Simulation summary

r2SCAN meta-GGA gives Na5Hf2F13 (C2/m, no. 12) a mean Bader charge (Na) of 0.91 e, a mean Bader charge (Hf) of 2.91 e and a mean Bader charge (F) of -0.80 e.
r2SCAN+rVV10 predicts that C8H15N3O2S (P-1, no. 2) has an electron density of states mass of 5.3 m_e, an effective density of conduction states at 300 K of 3e+20 per cm³, a distance to the next conduction band of 0.11 eV, a hole density of states mass of 13 m_e, an effective density of valence states at 300 K of 1.2e+21 per cm³ and a distance to the next valence band of 0.04 eV.